Task: estimate the PBEsol on HSE06 geometries result for interstitial H (charge +1; 5.4 Å into the Si from the interface; nearest its centre are H at 0.0 Å, Si at 1.6 Å and Si at 1.6 Å) in a stack of Si4O5N2 on Si(001) (remark: atoms' shifts narrowly missed their lab check; one small model of the interface).
Answer: initial-state Si 2p binding energy shift due to the defect, for a single atom 3.4 Å from the defect centre 0.33 eV, initial-state Si 2p binding energy shift due to the defect, for a single atom 3.6 Å from the defect centre 0.34 eV, initial-state Si 2p binding energy shift due to the defect, for a single atom 3.8 Å from the defect centre 0.32 eV, mean defect-induced chemical shift of the silicon 2p binding energy (initial state, 2 atoms at 3.9 Å from the defect centre) 0.32 eV, initial-state Si 2p binding energy shift due to the defect, for a single atom 4.0 Å from the defect centre 0.33 eV and initial-state Si 2p binding energy shift due to the defect, for a single atom 4.1 Å from the defect centre 0.30 eV

Q: What does PBEsol on HSE06 geometries give for a Si dangling bond (backed by two Si and one O) with P in place of the Si (charge -1; spin moment 1 μB; 0.8 Å into the Si from the interface; nearest its centre are P at 0.0 Å, Si at 2.2 Å and Si at 2.2 Å) in a stack of Al2O3 on Si(001) (remark: atoms' shifts narrowly missed their lab check; one small model of the interface; includes a wider rearrangement of the stack)?
A: The defect-induced ΔE_B(Si 2p) (initial state, one atom 2.2 Å from the defect center, lower of 2 distinct values there) is 0.22 eV, the initial-state Si 2p BE shift due to the defect for the atom with the higher of 2 distinct values 2.2 Å from its center is 0.28 eV, the initial-state O 1s binding energy shift due to the defect, for a single atom 3.0 Å from the defect centre is -1.17 eV, the initial-state O 1s binding energy shift due to the defect, for a single atom 3.2 Å from the defect centre is 0.10 eV, the initial-state Al 2p binding energy shift due to the defect, for a single atom 3.2 Å from the defect centre is -0.25 eV and the mean defect-induced chemical shift of the silicon 2p binding energy (initial state, 2 atoms at 3.3 Å from the defect centre) is -0.14 eV.

Task: estimate the PBEsol on HSE06 geometries result for interstitial O (charge 0; 3.5 Å into the Si from the Si/SiO2 interface at the channel's upper face; nearest its centre are O at 0.0 Å, Si at 1.6 Å and Si at 1.6 Å) in a stack of HfO₂/SiO₂ (IL)/Si(001) (remark: atoms' shifts narrowly missed their lab check; one small model of the interface).
Answer: initial-state Si 2p binding energy shift due to the defect, for a single atom 3.6 Å from the defect centre 0.03 eV, initial-state Si 2p binding energy shift due to the defect, for a single atom 3.7 Å from the defect centre 0.06 eV, initial-state Si 2p binding energy shift due to the defect, for a single atom 3.8 Å from the defect centre 0.08 eV, initial-state Si 2p binding energy shift due to the defect, for a single atom 3.9 Å from the defect centre 0.02 eV, mean defect-induced chemical shift of the silicon 2p binding energy (initial state, 2 atoms at 4.0 Å from the defect centre) 0.06 eV and mean defect-induced chemical shift of the silicon 2p binding energy (initial state, 2 atoms at 4.1 Å from the defect centre) 0.05 eV

Q: What does PBEsol on HSE06 geometries give for an O vacancy with added F (charge -1; 0.6 Å into the amorphous SiO2 from the Si0.75Ge0.25/SiO2 interface at the channel's upper face; nearest its centre are F at 1.0 Å, Si at 1.0 Å and Si at 2.0 Å) in a stack of HfO₂/SiO₂ bilayer on (001)-oriented Si₀.₇₅Ge₀.₂₅ epitaxially strained to the Si lattice (remark: atoms' shifts narrowly missed their lab check; one small model of the interface; the alloy is an ordered stand-in)?
A: The initial-state Si 2p binding energy shift due to the defect, for a single atom 3.5 Å from the defect centre is -0.52 eV, the initial-state Si 2p core-level shift (CLS) in binding energy due to the defect for a single atom at 3.6 Å from its centre (3rd highest in value of 3 inequivalent sites there) is -0.45 eV, the defect-induced Si 2p BE shift without final-state effects (one atom 3.6 Å from the defect center, 2nd highest signed value of the 3 site types there) is -0.36 eV, the initial-state Si 2p core-level shift (CLS) in binding energy due to the defect for a single atom at 3.6 Å from its centre (highest in value of 3 inequivalent sites there) is -0.18 eV, the initial-state O 1s binding energy shift due to the defect, for a single atom 3.7 Å from the defect centre is -0.16 eV and the initial-state Si 2p binding energy shift due to the defect, for a single atom 3.9 Å from the defect centre is -0.25 eV.

Task: estimate the PBEsol on HSE06 geometries result for a Si dangling bond (backed by three O) with added S (charge -1; 2.9 Å into the amorphous SiO2 from the interface; nearest its centre are S at 1.0 Å, Si at 1.0 Å and O at 2.3 Å) in a stack of SiO2 on Si(001) (remark: atoms' shifts narrowly missed their lab check; one small model of the interface).
Answer: initial-state Si 2p binding energy shift due to the defect, for a single atom 1.0 Å from the defect centre -1.07 eV, average initial-state O 1s BE shift due to the defect for the 2 atoms in the lower-valued of 2 groups 2.3 Å from its center -1.15 eV, initial-state O 1s BE shift due to the defect for the atom with the higher of 2 distinct values 2.3 Å from its center -1.00 eV, initial-state O 1s binding energy shift due to the defect, for a single atom 3.3 Å from the defect centre -1.13 eV, initial-state O 1s core-level shift (CLS) in binding energy due to the defect for a single atom at 3.6 Å from its centre (3rd highest in value of 3 inequivalent sites there) -0.56 eV and defect-induced O 1s BE shift without final-state effects (one atom 3.6 Å from the defect center, 2nd highest signed value of the 3 site types there) -0.48 eV

Q: What does PBEsol on HSE06 geometries give for an O vacancy (charge 0; 3.9 Å into the amorphous SiO2 from the interface at the Si face (0001) of 4H-SiC; nearest its centre are Si at 1.5 Å, Si at 1.6 Å and O at 2.5 Å) in a stack of nitrided SiO2 on the polar faces of 4H-SiC (remark: atoms' shifts narrowly missed their lab check; one small model of the interface)?
A: The initial-state Si 2p binding energy shift due to the defect, for a single atom 1.5 Å from the defect centre is -0.07 eV, the initial-state Si 2p binding energy shift due to the defect, for a single atom 1.6 Å from the defect centre is 0.00 eV, the initial-state O 1s binding energy shift due to the defect, for a single atom 2.5 Å from the defect centre is 0.04 eV, the defect-induced ΔE_B(O 1s) (initial state, one atom 2.6 Å from the defect center, lower of 2 distinct values there) is -0.06 eV, the defect-induced O 1s core-level binding energy shift (initial-state approximation, mean of 2 atoms at 2.6 Å from the defect centre, higher-valued of 2 groups there) is 0.05 eV and the initial-state O 1s binding energy shift due to the defect, for a single atom 2.7 Å from the defect centre is 0.00 eV.

Task: estimate the PBEsol on HSE06 geometries result for interstitial H (charge +1; 0.6 Å into the amorphous SiO2 from the interface; nearest its centre are H at 0.0 Å, O at 1.0 Å and O at 2.0 Å) in a stack of a-SiO₂ on a-InGaZnO₄ (remark: atoms' shifts narrowly missed their lab check; one small model of the interface).
Answer: initial-state Si 2p binding energy shift due to the defect, for a single atom 2.8 Å from the defect centre 0.54 eV, initial-state Si 2p binding energy shift due to the defect, for a single atom 3.2 Å from the defect centre 0.48 eV, initial-state O 1s binding energy shift due to the defect, for a single atom 3.3 Å from the defect centre -0.07 eV, defect-induced ΔE_B(O 1s) (initial state, one atom 3.4 Å from the defect center, lower of 2 distinct values there) 0.37 eV, initial-state O 1s BE shift due to the defect for the atom with the higher of 2 distinct values 3.4 Å from its center 0.48 eV and defect-induced ΔE_B(O 1s) (initial state, one atom 3.5 Å from the defect center, lower of 2 distinct values there) 0.31 eV

Q: What does PBEsol on HSE06+D3(BJ) geometries give for an O vacancy (charge 0; 1.8 Å into the amorphous SiO2 from the interface; nearest its centre are Si at 1.3 Å, Si at 1.6 Å and O at 2.2 Å) in a stack of a-SiO₂/ML-MoS₂ (remark: atoms' shifts narrowly missed their lab check; one small model of the interface)?
A: The initial-state Si 2p binding energy shift due to the defect, for a single atom 1.3 Å from the defect centre is -0.33 eV, the initial-state Si 2p binding energy shift due to the defect, for a single atom 1.6 Å from the defect centre is -0.32 eV, the initial-state O 1s binding energy shift due to the defect, for a single atom 2.2 Å from the defect centre is -0.03 eV, the initial-state O 1s binding energy shift due to the defect, for a single atom 2.4 Å from the defect centre is 0.05 eV, the initial-state O 1s binding energy shift due to the defect, for a single atom 2.6 Å from the defect centre is -0.04 eV and the average initial-state O 1s BE shift due to the defect for the 2 atoms in the lower-valued of 2 groups 2.7 Å from its center is -0.11 eV.

Task: estimate the PBEsol on HSE06 geometries result for an O vacancy with added 2 H (charge -2; 0.1 Å into the amorphous SiO2 from the interface; nearest its centre are Si at 1.0 Å, H at 1.4 Å and H at 1.5 Å) in a stack of o-Hf₀.₅Zr₀.₅O₂(100) on a-SiO₂ (remark: atoms' shifts narrowly missed their lab check; one small model of the interface; the alloy is an ordered stand-in).
Answer: initial-state Si 2p binding energy shift due to the defect, for a single atom 1.0 Å from the defect centre -1.49 eV, initial-state O 1s binding energy shift due to the defect, for a single atom 2.1 Å from the defect centre -1.31 eV, initial-state Hf 4f binding energy shift due to the defect, for a single atom 2.1 Å from the defect centre -0.73 eV, initial-state O 1s binding energy shift due to the defect, for a single atom 2.3 Å from the defect centre -0.44 eV, initial-state Zr 3d binding energy shift due to the defect, for a single atom 2.4 Å from the defect centre -1.57 eV and initial-state O 1s binding energy shift due to the defect, for a single atom 2.6 Å from the defect centre -0.81 eV

Q: What does PBEsol on HSE06 geometries give for interstitial H (charge -1; 4.5 Å into the amorphous SiO2 from the interface; nearest its centre are H at 0.0 Å, Si at 1.5 Å and O at 2.3 Å) in a stack of SiO₂/Si₀.₇₅Ge₀.₂₅(001) stack with the Si₀.₇₅Ge₀.₂₅ coherently strained to silicon (remark: atoms' shifts narrowly missed their lab check; one small model of the interface; the alloy is an ordered stand-in)?
A: The initial-state Si 2p binding energy shift due to the defect, for a single atom 1.5 Å from the defect centre is -1.76 eV, the mean defect-induced chemical shift of the oxygen 1s binding energy (initial state, 2 atoms at 2.3 Å from the defect centre) is -2.21 eV, the defect-induced ΔE_B(O 1s) (initial state, one atom 2.8 Å from the defect center, lower of 2 distinct values there) is -1.56 eV, the initial-state O 1s BE shift due to the defect for the atom with the higher of 2 distinct values 2.8 Å from its center is -1.38 eV, the initial-state Si 2p binding energy shift due to the defect, for a single atom 2.9 Å from the defect centre is -1.23 eV and the initial-state O 1s binding energy shift due to the defect, for a single atom 3.0 Å from the defect centre is -0.72 eV.

Q: What does PBEsol on HSE06 geometries give for a Si vacancy (charge 0; 2.5 Å into the Si from the interface; nearest its centre are N at 1.5 Å, Si at 1.8 Å and Si at 2.1 Å) in a stack of Si₃N₄ film on the Si(001) substrate (remark: atoms' shifts narrowly missed their lab check; one small model of the interface; atoms move off their sites)?
A: The initial-state Si 2p binding energy shift due to the defect, for a single atom 3.1 Å from the defect centre is -0.61 eV, the defect-induced ΔE_B(Si 2p) (initial state, one atom 3.3 Å from the defect center, lower of 2 distinct values there) is 0.18 eV, the initial-state Si 2p BE shift due to the defect for the atom with the higher of 2 distinct values 3.3 Å from its center is 0.31 eV, the initial-state Si 2p binding energy shift due to the defect, for a single atom 3.5 Å from the defect centre is 0.36 eV, the initial-state N 1s binding energy shift due to the defect, for a single atom 3.7 Å from the defect centre is -0.03 eV and the initial-state Si 2p binding energy shift due to the defect, for a single atom 3.8 Å from the defect centre is 0.00 eV.